Simulation summary

hybrid DFT (HSE06) run on Nb2In [I4/mmm] finished: mean density of states in a window of roughly ±0.4 eV centred on EF = 0.580 states/eV per atom
DFT (LDA) run on orthorhombic In2Ga3As3Sb2 [Imm2, no. 44] (remark: doubtful: it includes the strain energy of another functional's geometry) finished: enthalpy of formation = -0.18 eV/atom
HSE03 run on monoclinic GeSi5 [P21/m, no. 11], (010) surface plane, 5.8 Å film, hydrogen-capped finished: E_vac − E_CBM = 3.15 eV
DFT-PBEsol run on TiFe2Al [P4/mmm], Cd substituting for Al, 25% Cd finished: mean density of states in a window of roughly ±0.4 eV centred on EF = 0.907 states/eV per atom, net spin magnetisation per cell = 4.123 μ_B, max. atomic spin moment ms = 0.688 μ_B
DFT (LDA) run on monoclinic Sn2Ge2BSi7 [Cm, no. 8], far pair (remark: doubtful: the reference from which the result counts may be unsound) finished: pair interaction energy (negative = attractive) = -0.125 eV
MEAM (force field) run on tetragonal Mo2Pd3 [I4/mmm, no. 139], (110) surface plane, 5.8 Å film finished: surface energy σ = 2.11 J/m2
DFT (r2SCAN) run on AuCu2SiS4 [I-42m], neutral Au vacancy, 32-atom cell, from the pure elements finished: formation energy E_f = 0.21 eV
DFT-PBEsol run on rhombohedral Ti2CuAl3 [R-3m, no. 166], neutral Cu-site vacancy, 48-atom cell finished: mean density of states in a window of roughly ±0.4 eV centred on EF = 0.909 states/eV per atom